With HISS, we obtain for the (100) surface of CoHfSi (No. 129) (thickness t = 5.5 Å) a workfunction of 4.05 eV.
With HSE06, we obtain for a (100) film of SrMgAg (about 9 Å thick (on the ordered crystal's own axes), with Hg for the outermost Ag) a workfunction of 3.02 eV.